DFT results

At the DFT (r2SCAN) level, K3ScPu2O9 [P-3m1] shows an electron density of states mass of 11 m_e, an effective density of conduction states at 300 K of 9e+20 per cm³, a distance to the next conduction band of its spin of 0.01 eV, a hole mass of 5.2 m_e, a hole density of states mass of 5.2 m_e and an effective density of valence states at 300 K of 3e+20 per cm³.
According to DFT (r2SCAN), Hg2PdNpO6 [C2/m] has an electron density of states mass of 4.3 m_e, an effective density of conduction states at 300 K of 2.2e+20 per cm³, a distance to the next conduction band of its spin of 0.31 eV, a hole mass of 2.5 m_e, a hole density of states mass of 6.5 m_e and an effective density of valence states at 300 K of 4.2e+20 per cm³.
At the r2SCAN+rVV10 level, NaBa2CeS4 [P2/m] shows an electron density of states mass of 0.47 m_e, an effective density of conduction states at 300 K of 8.2e+18 per cm³, a distance to the next conduction band of its spin of 0.72 eV, a distance to the conduction bottom of the other spin of 0.10 eV, a hole density of states mass of 18 m_e and an effective density of valence states at 300 K of 1.8e+21 per cm³.
According to r2SCAN+U+rVV10, TlCrH2Cl8 [P-1] has an electron density of states mass of 1.2 m_e, an effective density of conduction states at 300 K of 3.1e+19 per cm³, a distance to the next conduction band of its spin of 0.39 eV, a hole mass of 10 m_e, a hole density of states mass of 8.1 m_e and an effective density of valence states at 300 K of 5.8e+20 per cm³.
According to r2SCAN+rVV10, Zn2GeTe4 [I-42m] has an electron density of states mass of 0.46 m_e, an effective density of conduction states at 300 K of 7.8e+18 per cm³, a distance to the next conduction band of 1.48 eV, a hole mass of 0.58 m_e, a hole density of states mass of 1.7 m_e and an effective density of valence states at 300 K of 5.3e+19 per cm³.
At the r2SCAN+U level, AgMo3O4(PO4)3 [P-1] shows an electron density of states mass of 8.9 m_e, an effective density of conduction states at 300 K of 6.6e+20 per cm³, a distance to the next conduction band of its spin of 0.00 eV, a hole mass of 49 m_e, a hole density of states mass of 13 m_e and an effective density of valence states at 300 K of 1.2e+21 per cm³.
According to DFT (r2SCAN), BaU2S5 [P21/c] has an electron density of states mass of 8.2 m_e, an effective density of conduction states at 300 K of 5.9e+20 per cm³, a distance to the next conduction band of its spin of 0.00 eV, a distance to the conduction bottom of the other spin of 0.83 eV, a hole mass of 10 m_e and a hole density of states mass of 4.6 m_e.
At the DFT (r2SCAN) level, In2ZrF6 [P-3m1] shows an electron density of states mass of 1.2 m_e, an effective density of conduction states at 300 K of 3.2e+19 per cm³, a distance to the next conduction band of 1.43 eV, a hole mass of 0.35 m_e, a hole density of states mass of 0.60 m_e and an effective density of valence states at 300 K of 1.2e+19 per cm³.
At the r2SCAN+rVV10 level, K2BeSnCl6 [R3] shows an electron density of states mass of 3.2 m_e, an effective density of conduction states at 300 K of 1.4e+20 per cm³, a distance to the next conduction band of 0.22 eV, a hole mass of 7.6 m_e, a hole density of states mass of 14 m_e and an effective density of valence states at 300 K of 1.2e+21 per cm³.
At the r2SCAN+rVV10 level, Cs2SnO2 [P212121] shows an electron density of states mass of 3.4 m_e, an effective density of conduction states at 300 K of 1.6e+20 per cm³, a distance to the next conduction band of 0.00 eV, a hole mass of 1.6 m_e, a hole density of states mass of 1.5 m_e and an effective density of valence states at 300 K of 4.6e+19 per cm³.
At the r2SCAN+rVV10 level, MgHg4S5 [I-4m2] shows an electron density of states mass of 0.072 m_e, an effective density of conduction states at 300 K of 4.8e+17 per cm³, a distance to the next conduction band of 1.81 eV, a hole mass of 0.80 m_e, a hole density of states mass of 1.6 m_e and an effective density of valence states at 300 K of 4.8e+19 per cm³.
According to DFT (r2SCAN), IrAsTe [P21/c] has an electron density of states mass of 0.99 m_e, an effective density of conduction states at 300 K of 2.5e+19 per cm³, a distance to the next conduction band of 0.00 eV, a hole mass of 0.33 m_e, a hole density of states mass of 0.56 m_e and an effective density of valence states at 300 K of 1e+19 per cm³.